First-principles data

Compound  Space group  Theory  Stabilisation energy of non-collinear magnetic order with respect to the lowest-energy collinear order [meV per magnetic atom]  Energy gain of noncollinear order at fixed geometry [meV per magnetic atom]  E(lowest coplanar or collinear) − E(noncoplanar) [meV per magnetic atom]  Energy gain of the lowest magnetic state found (collinear or noncollinear) over the trial's own order [meV per magnetic atom]  Angle between the nearest non-collinear spins [°]  net magnetisation per magnetic atom with non-collinear spins allowed [μB]
MnCd  Pm-3m  r²SCAN  37.2  22.2  0.0  37.2  99  2.62